{"compound": "F2 Mn1 Na2 O4 S1", "space_group": "C2/c", "method": "r2SCAN meta-GGA", "enthalpy of formation [eV per atom]": -2.22}
{"compound": "CdI2-type MgI2", "space_group": "P-3m1", "lab value": "formation enthalpy -364 kJ/mol (298 K)", "method": "HSE06+D3", "enthalpy of formation [eV per atom]": -1.22}
{"compound": "Cr2SbAsO6", "space_group": "R3", "method": "HSE06 hybrid DFT", "enthalpy of formation [eV per atom]": -1.82}
{"compound": "B4 Mo1 Nb1 W2", "space_group": "Amm2", "method": "r2SCAN meta-GGA", "enthalpy of formation [eV per atom]": -0.54}
{"compound": "RbFe2S3", "space_group": "Cmcm", "method": "DFT (PBE)", "enthalpy of formation [eV per atom]": -0.78}
{"compound": "Ni6 O11 Pa2", "space_group": "I4/mmm", "method": "r2SCAN+U", "enthalpy of formation [eV per atom]": -2.17}
{"compound": "Au3 P2 Rb3", "space_group": "R-3m", "method": "r2SCAN+rVV10", "enthalpy of formation [eV per atom]": -0.55}
{"compound": "F6 Pb1 Pd1", "space_group": "R-3", "method": "DFT (PBE)", "enthalpy of formation [eV per atom]": -1.75}